Computed values

r²SCAN predicts that ZnPdTeO₆ [P3̄1c, trigonal] (at 300 K) has a κ-weighted median phonon group velocity for transport along the most conductive direction of 2.9 km/s and a median lifetime of phonons carrying heat along the best-conducting direction of 11 ps.
r²SCAN predicts that Ca₃BN₃ [P4/mmm, tetragonal] (at 600 K) has a κ-weighted median phonon group velocity for transport along the most conductive direction of 2.9 km/s and a median lifetime of phonons carrying heat along the best-conducting direction of 2.2 ps.
r2SCAN+rVV10 gives anorpiment (As2S3) [P-1] (at 300 K) a median speed of heat-carrying phonons along the lowest-κ direction of 1.1 km/s and a median heat-carrier lifetime in the least thermally conductive direction of 8.2 ps.
r2SCAN+rVV10 predicts that W₃MoSe₆S₂ [P3m1, trigonal] (at 300 K) has a median speed of heat-carrying phonons along the lowest-κ direction of 1.3 km/s and a median heat-carrier lifetime in the least thermally conductive direction of 210 ps.
r²SCAN gives CuAuF₅ [P1̄, triclinic] (at 300 K) a κ-weighted median phonon group velocity for transport along the most conductive direction of 1.6 km/s and a median lifetime of phonons carrying heat along the best-conducting direction of 2.6 ps.
r2SCAN+rVV10 gives bismuth tellurochloride (BiTeCl) [P6₃mc, hexagonal] (at 600 K) a κ-weighted median phonon group velocity for transport along the most conductive direction of 1.2 km/s and a median lifetime of phonons carrying heat along the best-conducting direction of 7.8 ps.
r²SCAN predicts that Sr₂ScGaS₅ [Cmc2₁, orthorhombic] (at 600 K) has a median speed of heat-carrying phonons along the lowest-κ direction of 2.2 km/s and a median heat-carrier lifetime in the least thermally conductive direction of 8.0 ps.
r2SCAN+rVV10 predicts that AlGeTe [R3̄m, rhombohedral] (at 600 K) has a κ-weighted median phonon group velocity for transport along the most conductive direction of 1.6 km/s and a median lifetime of phonons carrying heat along the best-conducting direction of 21 ps.
r²SCAN predicts that Zr₂O(AsO₄)₂ [C2/m, monoclinic] (at 300 K) has a κ-weighted median phonon group velocity for transport along the most conductive direction of 2.3 km/s and a median lifetime of phonons carrying heat along the best-conducting direction of 2.0 ps.
r2SCAN+U gives ZnNi3O7 [R-3] (at 600 K) a κ-weighted median phonon group velocity for transport along the most conductive direction of 3.5 km/s and a median lifetime of phonons carrying heat along the best-conducting direction of 14 ps.
r²SCAN predicts that lanthanum yttrium sulfide (LaYS₃) [Pnma, orthorhombic] (at 600 K) has a median speed of heat-carrying phonons along the lowest-κ direction of 2.1 km/s and a median heat-carrier lifetime in the least thermally conductive direction of 4.6 ps.
r2SCAN+rVV10 predicts that CrTeS4 [P2/m] (at 600 K) has a κ-weighted median phonon group velocity for transport along the most conductive direction of 2.7 km/s and a median lifetime of phonons carrying heat along the best-conducting direction of 6.0 ps.
r²SCAN predicts that copper tungstate (CuWO₄) [P1̄, triclinic] (at 300 K) has a κ-weighted median phonon group velocity for transport along the most conductive direction of 2.4 km/s and a median lifetime of phonons carrying heat along the best-conducting direction of 14 ps.
r2SCAN+rVV10 predicts that Sr₂ZnBiAs [Cmc2₁, orthorhombic] (at 600 K) has a median speed of heat-carrying phonons along the lowest-κ direction of 1.5 km/s and a median heat-carrier lifetime in the least thermally conductive direction of 10 ps.
r2SCAN+rVV10 predicts that CrPSeS₃ [C2/m, monoclinic] (at 600 K) has a κ-weighted median phonon group velocity for transport along the most conductive direction of 2.7 km/s and a median lifetime of phonons carrying heat along the best-conducting direction of 12 ps.
r2SCAN+U gives MgNiMn₃O₈ [R3̄m, rhombohedral] (at 600 K) a median speed of heat-carrying phonons along the lowest-κ direction of 2.7 km/s and a median heat-carrier lifetime in the least thermally conductive direction of 7.7 ps.
r2SCAN+rVV10 gives GeP₂Se₆ [R3, rhombohedral] (at 300 K) a κ-weighted median phonon group velocity for transport along the most conductive direction of 1.8 km/s and a median lifetime of phonons carrying heat along the best-conducting direction of 18 ps.
r²SCAN predicts that CsLuW₂O₈ [P2/c, monoclinic] (at 300 K) has a median speed of heat-carrying phonons along the lowest-κ direction of 0.84 km/s and a median heat-carrier lifetime in the least thermally conductive direction of 10 ps.
r²SCAN predicts that HoAsS [Pnma, orthorhombic] (at 300 K) has a median speed of heat-carrying phonons along the lowest-κ direction of 1.9 km/s and a median heat-carrier lifetime in the least thermally conductive direction of 18 ps.
r2SCAN+rVV10 predicts that MgGa2Te4 [P-42m] (at 300 K) has a median speed of heat-carrying phonons along the lowest-κ direction of 1.2 km/s and a median heat-carrier lifetime in the least thermally conductive direction of 44 ps.
r²SCAN predicts that RuO(PO₄) [C2/c, monoclinic] (at 600 K) has a κ-weighted median phonon group velocity for transport along the most conductive direction of 3.3 km/s and a median lifetime of phonons carrying heat along the best-conducting direction of 1.8 ps.
r2SCAN+rVV10 gives Ba₂LuInSe₅ [Cmc2₁, orthorhombic] (at 600 K) a median speed of heat-carrying phonons along the lowest-κ direction of 1.3 km/s and a median heat-carrier lifetime in the least thermally conductive direction of 11 ps.
r²SCAN predicts that BaIn₂O₄ [Pnma, orthorhombic] (at 300 K) has a median speed of heat-carrying phonons along the lowest-κ direction of 2.1 km/s and a median heat-carrier lifetime in the least thermally conductive direction of 17 ps.
r2SCAN+rVV10 predicts that AcHICl [R3m, rhombohedral] (at 600 K) has a κ-weighted median phonon group velocity for transport along the most conductive direction of 1.7 km/s and a median lifetime of phonons carrying heat along the best-conducting direction of 7.8 ps.